| Compound | Space group | Case | Theory | Result | experiment |
|---|---|---|---|---|---|
| tetragonal Fe$_3$Co$_2$Al | P4/mmm | - | MACE-MPA-0 (machine-learned potential) | C44 132.0 GPa; ν (Hill average) 0.299; longitudinal sound velocity v$_l$ (polycrystalline) 6.064 km/s; aggregate shear-wave velocity V$_S$ 3.248 km/s; Debye temperature (elastic) 473.2 K | - |
| Nb2C | Pnma | (100) surface, 21.7 Å film | optB88-vdW | computed bandgap energy 0.0 eV | bulk NbC0.5 (alloy, orthorhombic): band gap 0 eV (a metal, no gap) |
| orthorhombic ZrTa | Cmmm | (010) slab, slab thickness = 7.2 Å | PBEsol | mean distance to the closest neighbouring atom 2.844 Å; slab thickness between the outermost nuclei 4.980 Å; minimum atomic pair distance r$_{min}$ 2.707 Å | - |
| trigonal TiWN | P3m1 | molybdenum atom occupying a tungsten lattice site, substituted fraction x = 1/9 | PBEsol | unit-cell parameter a 2.981 Å; length of lattice vector c 4.649 Å; ⟨d⟩ from the doped site to its 3 NNs 2.109 Å; lattice volume change on a per-atom basis 0.035 % | - |
| Ru3Rh4 | C2/m | - | PBEsol | density of states within about 0.2 eV of the Fermi energy 1.099 states/eV per atom | - |
| hexagonal GdCl$_3$ | P6$_3$/m | (0001) slab, slab thickness = 8.1 Å | PBEsol | surface formation energy 0.2 J/m^2 | - |
| tetragonal NiBNBi | P4/nmm | 2D sheet, layer number N = 1 | PBE+D3(BJ) | cleavage energy 0.9 J/m^2 | - |
| monoclinic ordered W$_{0.5}$Mo$_{0.5}$Si$_2$ | C2/m | (100) slab, slab thickness = 15.6 Å | AM05 | work function Φ 4.4 eV | - |